Simulation summary

Formula, Symmetry, Functional, Elastic constant C44 [GPa], Largest spin moment on one atom [μB], Poisson's ratio (Hill average), Longitudinal speed of sound in a polycrystal [km/s], Transverse speed of sound in a polycrystal [km/s], Elastic Debye temperature [K]
MnHfF6, R-3, PBEsol, 25.94, 4.370, 0.031, 3.026, 2.105, 264.3